With a fit to the RPA's screening (on r2SCAN's bands), we obtain for fluorite CdF2 (Fm-3m) an inverse screening length of 1.47 Å⁻¹.
With a fit to the RPA's screening (on r2SCAN's bands), we obtain for orthorhombic Cu₂ZnSiS₄ an inverse screening length of 1.31 Å⁻¹.
With a fit to the RPA's screening (on r2SCAN's bands), we obtain for NaAlF₄ (Cmcm, orthorhombic) an inverse screening length of 1.49 Å⁻¹.
Calculations on MgCN₂ (R3̄m, rhombohedral) with a fit to the RPA's screening (on r2SCAN's bands) yield an inverse screening length of 1.40 Å⁻¹.
Calculations on RaGe₇N₁₀ (Pc, monoclinic) with a fit to the RPA's screening (on r2SCAN's bands) yield an inverse screening length of 1.34 Å⁻¹.
With a fit to the RPA's screening (on r2SCAN's bands), we obtain for KGe₂N₃ (Cmc2₁, orthorhombic) an inverse screening length of 1.38 Å⁻¹.
Calculations on Mg₂Ti₃O₈ (P31c, trigonal) with a fit to the RPA's screening (on r2SCAN's bands) yield an inverse screening length of 1.40 Å⁻¹.
With a fit to the RPA's screening (on r2SCAN's bands), we obtain for BaYCuS₃ (Cmcm, orthorhombic) an inverse screening length of 1.30 Å⁻¹.
Calculations on SrTiTeO6 (P312) with a fit to the RPA's screening (on r2SCAN's bands) yield an inverse screening length of 1.38 Å⁻¹.
Calculations on KNaLaTaO5 (P4/nmm) with a fit to the RPA's screening (on r2SCAN's bands) yield an inverse screening length of 1.37 Å⁻¹.
Calculations on Ca3Ga4O9 (Cmm2) with a fit to the RPA's screening (on r2SCAN's bands) yield an inverse screening length of 1.38 Å⁻¹.
With a fit to the RPA's screening (on r2SCAN's bands), we obtain for inverse spinel MgIn₂S₄ (Imma, orthorhombic) an inverse screening length of 1.25 Å⁻¹.
Calculations on InAlP2 (P-4m2) with a fit to the RPA's screening (on r2SCAN's bands) yield an inverse screening length of 1.21 Å⁻¹.
With a fit to the RPA's screening (on r2SCAN's bands), we obtain for diamond-cubic Ge an inverse screening length of 1.21 Å⁻¹.
Calculations on Al₂Te₄O₁₁ (P2₁/c, monoclinic) with a fit to the RPA's screening (on r2SCAN's bands) yield an inverse screening length of 1.33 Å⁻¹.
Calculations on baddeleyite-type NbON (P21/c) with a fit to the RPA's screening (on r2SCAN's bands) yield an inverse screening length of 1.49 Å⁻¹.
With a fit to the RPA's screening (on r2SCAN's bands), we obtain for CdGaPS (Pca2₁, orthorhombic) an inverse screening length of 1.23 Å⁻¹.
With a fit to the RPA's screening (on r2SCAN's bands), we obtain for LiCaAs (Pnma, orthorhombic) an inverse screening length of 1.19 Å⁻¹.
With a fit to the RPA's screening (on r2SCAN's bands), we obtain for MgZrO₃ (R3̄, rhombohedral) an inverse screening length of 1.43 Å⁻¹.
Calculations on α'-Sr2SiO4 (Pnma) with a fit to the RPA's screening (on r2SCAN's bands) yield an inverse screening length of 1.43 Å⁻¹.
Calculations on AgZn₂AlSe₄ (I4̄2m, tetragonal) with a fit to the RPA's screening (on r2SCAN's bands) yield an inverse screening length of 1.22 Å⁻¹.
Calculations on Ag₂AlBS₄ (I4̄, tetragonal) with a fit to the RPA's screening (on r2SCAN's bands) yield an inverse screening length of 1.32 Å⁻¹.
With a fit to the RPA's screening (on r2SCAN's bands), we obtain for pyrite-type ZnSe₂ an inverse screening length of 1.27 Å⁻¹.
With a fit to the RPA's screening (on r2SCAN's bands), we obtain for ScAlO₃ (R3̄, rhombohedral) an inverse screening length of 1.48 Å⁻¹.